compound  space group  method  result
Tm₇S₉  R3̄, No. 148  r²SCAN  shear modulus 46 GPa; Young's modulus 113 GPa
Mg₃TiSn₂N₆  Pmc2₁, No. 26  r²SCAN with the gap of HSE06, with independent particles  film's extinction coefficient k at 193 nm 1.39; film's refractive index n at 193 nm 2.34